DFT results

Compound  Space group  System  Theory  Remark  Result
monoclinic hafnium oxide  P2$_1$/c, no. 14  Sn$_\text{Hf}$-W$_\text{Hf}$ associate, most stable geometry for each charge state  DD-r2SCAN  the supercell may bias an open shell's anisotropy; not checked against measurements  rate of change of formation energy with (001) in-plane biaxial tensile strain at charge 0 74 meV/%; formation energy change per unit tensile strain under [100] uniaxial stress, defect charge 0 7 meV/%
MgO  Fm-3m  Sc on Mg's site next to Ti on Mg's site, in its lowest form at each charge  r2SCAN meta-GGA  the supercell may bias an open shell's anisotropy; not checked against measurements  (dE_f/dε_∥)_min over orientations, (001) biaxial strain, tension positive, q = +1, E$_F$ = E$_{VBM}$ -107 meV/%; max. slope of formation energy vs. (001) biaxial tensile strain across orientational variants of the defect, q = +1, E$_F$ = VBM -100 meV/%; minimum ∂E$_{form}$/∂ε over orientations, uniaxial tension along [110] with lateral relaxation, charge state +1, Fermi level at E$_v$ -73 meV/%; maximum strain derivative of the defect formation energy over orientations, uniaxial tension along [110], charge state +1, Fermi level at the VBM -22 meV/%
α-quartz SiO2  P3221  Mg on Si's site next to interstitial K, in its lowest form at each charge  HSE06 hybrid DFT  the supercell may bias an open shell's anisotropy; depends on the cell's size; not checked against measurements  rate of change of formation energy with (001) in-plane biaxial tensile strain at charge 0 -214 meV/%; dE_f/dε for uniaxial stress ∥ [100] (ε > 0 in tension, q = 0, min. over orientations) -156 meV/%; strain derivative of the defect formation energy for uniaxial stress along [100] (tensile strain positive), charge state 0, maximum over defect orientations -37 meV/%
beta-Ga2O3  C2/m  Ge on Ga's site next to Mg on Ga's site, in its lowest form at each charge  HSEsol  the supercell may bias an open shell's anisotropy; not checked against measurements  formation energy shift per percent of tensile biaxial (001) strain, q = +1, at E$_F$ = E$_V$ -125 meV/%; dE^f/dε under [100] uniaxial tension, charge state +1, E$_F$ = E$_V$ -62 meV/%
corundum (alumina)  -  La$_\text{Al}$-O$_\text{i}$ associate, most stable geometry for each charge state  r2SCAN meta-GGA  the supercell may bias an open shell's anisotropy; not checked against measurements  formation energy shift per percent of tensile biaxial (001) strain, q = +1, at E$_F$ = E$_V$ -762 meV/%; minimum ∂E$_{form}$/∂ε over orientations, uniaxial tension along [100] with lateral relaxation, charge state +1, Fermi level at E$_v$ -309 meV/%; maximum strain derivative of the defect formation energy over orientations, uniaxial tension along [100], charge state +1, Fermi level at the VBM -210 meV/%
hafnon (hafnium silicate)  -  P$_\text{Si}$-Si$_\text{Hf}$ associate, most stable geometry for each charge state  DD-r2SCAN  the supercell may bias an open shell's anisotropy; not checked against measurements  rate of change of formation energy with (001) in-plane biaxial tensile strain at charge 0 42 meV/%; dE_f/dε for uniaxial stress ∥ [100] (ε > 0 in tension, q = 0, min. over orientations) -30 meV/%; strain derivative of the defect formation energy for uniaxial stress along [100] (tensile strain positive), charge state 0, maximum over defect orientations 70 meV/%
monoclinic ZrO2  P21/c  Nb on Zr's site next to Sc on Zr's site, in its lowest form at each charge  HSE06 hybrid DFT  the supercell may bias an open shell's anisotropy; not checked against measurements  formation energy shift per percent of tensile biaxial (001) strain, q = -1, at E$_F$ = E$_V$ 9 meV/%; dE^f/dε under [100] uniaxial tension, charge state -1, E$_F$ = E$_V$ -22 meV/%
cubic yttrium oxide  -  Al$_\text{Y}$-N$_\text{O}$ associate, most stable geometry for each charge state  HSE06 hybrid DFT  the supercell may bias an open shell's anisotropy; not checked against measurements  (dE_f/dε_∥)_min over orientations, (001) biaxial strain, tension positive, q = 0 68 meV/%; (dE_f/dε_∥)_max over orientations, (001) biaxial strain, tension positive, q = 0 130 meV/%; dE_f/dε for uniaxial stress ∥ [110] (ε > 0 in tension, q = 0, min. over orientations) 14 meV/%; strain derivative of the defect formation energy for uniaxial stress along [110] (tensile strain positive), charge state 0, maximum over defect orientations 69 meV/%
rutile tin dioxide  P4$_2$/mnm, no. 136  Sc$_\text{Sn}$, most stable geometry for each charge state  HSE06 hybrid DFT  the supercell may bias an open shell's anisotropy; not checked against measurements  rate of change of formation energy with (001) in-plane biaxial tensile strain at charge 0 -54 meV/%; formation energy change per unit tensile strain under [100] uniaxial stress, defect charge 0 -11 meV/%
Cu2O  Pn-3m  Cl on O's site next to a vacancy of Cu, in its lowest form at each charge  r2SCAN meta-GGA  the supercell may bias an open shell's anisotropy; not checked against measurements  (dE_f/dε_∥)_min over orientations, (001) biaxial strain, tension positive, q = -1, E$_F$ = E$_{VBM}$ 12 meV/%; max. slope of formation energy vs. (001) biaxial tensile strain across orientational variants of the defect, q = -1, E$_F$ = VBM 19 meV/%; minimum ∂E$_{form}$/∂ε over orientations, uniaxial tension along [110] with lateral relaxation, charge state -1, Fermi level at E$_v$ -10 meV/%; maximum strain derivative of the defect formation energy over orientations, uniaxial tension along [110], charge state -1, Fermi level at the VBM 15 meV/%
HZO  Pc, no. 7  La$_\text{Zr}$-W$_\text{Hf}$ associate, ordered phase of the alloy, minimum-energy defect configuration at each q  DD-r2SCAN  the supercell may bias an open shell's anisotropy; not checked against measurements  formation energy shift per percent of tensile biaxial (001) strain, q = -1, at E$_F$ = E$_V$ -207 meV/%; dE^f/dε under [100] uniaxial tension, charge state -1, E$_F$ = E$_V$ -31 meV/%
cubic scandium oxide  -  Al$_\text{Sc}$-N$_\text{O}$ associate, most stable geometry for each charge state  DD-r2SCAN  the supercell may bias an open shell's anisotropy; not checked against measurements  (dE_f/dε_∥)_min over orientations, (001) biaxial strain, tension positive, q = +2, E$_F$ = E$_{VBM}$ -57 meV/%; max. slope of formation energy vs. (001) biaxial tensile strain across orientational variants of the defect, q = +2, E$_F$ = VBM 132 meV/%; minimum ∂E$_{form}$/∂ε over orientations, uniaxial tension along [110] with lateral relaxation, charge state +2, Fermi level at E$_v$ -69 meV/%; maximum strain derivative of the defect formation energy over orientations, uniaxial tension along [110], charge state +2, Fermi level at the VBM 90 meV/%